Computed values

Crystal	Theory	Remark	Result
single chromium adatom on suspended monolayer HfSe2 (1T polytype) without defects	RPBE on r2SCAN+rVV10 geometries	not checked against measurements; may not be converged	permeation barrier across the sheet, referenced to the landing site 2.36 eV
one Rh atom on free-standing graphene with a four-atom hole (one C and its three neighbours)	r2SCAN+rVV10	not checked against measurements; the atom falls into the opening, which then holds it; a hop in from further out wasn't calculated; leaving the opening costs more	permeation barrier across the sheet, referenced to the landing site 0.00 eV
one Nb atom on free-standing monolayer graphene with a pore from four removed atoms (one C and its three nearest neighbours) edged by 6 atoms each bearing one H	HSE06+rVV10 on r2SCAN+rVV10 geometries	not checked against measurements; leaving the opening costs more	permeation barrier across the sheet, referenced to the landing site 0.31 eV
single Na atom on free-standing monolayer 1H-TaS2 with a single Ta vacancy	RPBE on rev-vdW-DF2 geometries	not checked against measurements	permeation barrier across the sheet, referenced to the landing site 0.82 eV
one Ag atom on free-standing monolayer 1H-MoS2 with one S vacancy in the upper face, at 4% biaxial tension	RPBE on r2SCAN+rVV10 geometries	not checked against measurements; from below, a trap on the path costs more to leave	permeation barrier through the sheet from the upper side, relative to the adsorption site where the atom lands 4.19 eV; energy barrier for penetration through the sheet from below, measured from the landing site 2.87 eV
one Al atom on a free-standing octahedral (1T) HfSe2 monolayer missing one Se atom from the upper face and a nearest Se atom from the lower face	r2SCAN+rVV10	not checked against measurements; the empty opening is metastable	permeation barrier across the sheet, referenced to the landing site 0.56 eV
isolated Zn atom on free-standing monolayer 1H-MoS2 containing a tilt grain boundary of misorientation angle 21.8° made of 5- and 7-membered rings with Mo-Mo homoelemental bonds	rev-vdW-DF2 on r2SCAN+rVV10 geometries	not checked against measurements; leaving the opening costs more	permeation barrier across the sheet, referenced to the landing site 0.79 eV
one Rh atom on free-standing monolayer 1H-MoSe2 with O in place of one Se of the upper face	RPBE on r2SCAN+rVV10 geometries	not checked against measurements	permeation barrier through the sheet from the upper side, relative to the adsorption site where the atom lands 1.91 eV; energy barrier for penetration through the sheet from below, measured from the landing site 2.24 eV